Computed values

Task: estimate the Stillinger-Weber (force field) result for trigonal Zn2SSe [P3m1] ((0001) in-plane biaxial strain of -1.2%).
Answer: energy relative to the unstrained cell 2.824 meV/atom and mean in-plane stress, positive in tension -1.774 GPa